Simulation summary

compound & case & functional & remark & C 1s core ionization energy (relative to the vacuum level of the surface with no adsorbate, calibrated using one experimental peak) [eV] \\
\hline
am-SiO₂ with a surface concentration of 4.1 Si-CH₃ moieties per nm² & C atom (in a molecule with no bond to the surface; bonded to H and 2 N; C-N 1.32 to 1.34 Å) of intact adsorbed 1,2,4-triazole, coverage = 0.69/nm2 & PBEsol ΔSCF on r2SCAN+rVV10 geometries & its lab check passed, but had no case like this; one small patch, and a learned potential made the glass & 290.96 \\